First-principles data

| Formula | System | Functional | Remark | Δr_max(O) from the ideal site [Å] | Δr_max(F) from the ideal site [Å] |
|---|---|---|---|---|---|
| BaZrO3-based perovskite alloy with 1 Y on the Zr sublattice and 1 F on the O sublattice per 8 formula units | lowest-energy configuration in the search, zero-stress geometry, symmetry Cm | r2SCAN+rVV10 | not checked against measurements | 0.37 | 0.35 |